bare NiSi(010), in the setting Pnma, whose b is the shortest axis versus amorphous SiO2 with 4.1 OH per nm², initial uptake of HfCl4 after the inhibitor butanethiol (100 Pa; a full layer wherever it stays), p_precursor = 10 Pa by transition-state theory on r²SCAN+rVV10 (no better than guessing on published processes) (remark: this method missed its lab check on sticking probabilities; first steps on ideal surfaces, not a film's selectivity; one patch of a glass that a learned potential made; the limits are for a further step that takes 1 s or no time; the slab has a lower form; this approach missed its lab check on selectivity; uptake on NiSi(010) may be too low) => lower bound on log₁₀(r_NiSi(010)/r_SiO2) at 250 °C -9.4, lower bound on log₁₀(r_NiSi(010)/r_SiO2) at 350 °C -10.6, upper limit of the base-10 logarithm of the uptake rate on NiSi(010) relative to SiO2 at 250 °C -6.3, upper limit of the base-10 logarithm of the uptake rate on NiSi(010) relative to SiO2 at 350 °C -6.1